First-principles data

V₂MoRh intermetallic (space group Fm3̄m, no. 225); HSE06 hybrid DFT; formation energy: -0.28 eV/atom
Nb₂WMo intermetallic (space group Fm3̄m, no. 225); HSE06 hybrid DFT; formation energy: -0.08 eV/atom
rock-salt SnSb (space group Fm-3m); SevenNet-0 (machine-learned potential); formation energy: -0.01 eV/atom
Mg4ZnSSeTe3 (space group Cm); TM (remark: doubtful: it includes the strain energy of another functional's geometry); formation energy: -0.88 eV/atom
CaRh₂GaSi (calcium rhodium gallium silicide) (space group I4mm, no. 107); r2SCAN meta-GGA; formation energy: -0.93 eV/atom
NaRhSe₂ (sodium rhodium selenide) (space group R3̄m, no. 166); rev-vdW-DF2; formation energy: -0.68 eV/atom
HfPdAgSn intermetallic (space group F4̄3m, no. 216); LAK; formation energy: -0.15 eV/atom
Rb₂PbZnF₆ (rubidium lead zinc fluoride) (space group Fm3̄m, no. 225); PBEsol+D3; formation energy: -2.55 eV/atom